Calculated properties

PBEsol gives AgAl5Ga in #123 (remark: without LO-TO splitting) a highest zone-center phonon of 297 cm⁻¹. SevenNet-l3i5+D3(BJ) (machine-learned potential) gives F in #166 (4 GPa) (remark: without LO-TO splitting) a highest zone-center phonon of 848 cm⁻¹.